{"formula": "bare Rh(111)", "case": "reaction F* + BF2* → BF3 (ligand's removal by a reducing agent's fragment; following BF3 → BF2* + F*; the grafted B is bonded to two Rh of the surface), 0.99 nm² cell", "xc": "r2SCAN+rVV10", "remark": "r2SCAN+rVV10's magnetism here may be an artefact", "d(B–F) at the TS (bond formed) [angstrom]": 2.08, "TS bond length of the shorter of the two B–Rh bonds that are cleaved [angstrom]": 3.12, "R(B-Rh) in the transition-state geometry, longer of the two bonds broken [angstrom]": 3.42, "TS bond length r(F–Rh), shortest of 3 bonds broken in the reaction [angstrom]": 2.21, "TS bond length r(F–Rh), longest of 3 bonds broken in the reaction [angstrom]": 2.86, "lower bound on ν_imag at the transition state [cm⁻¹]": 229}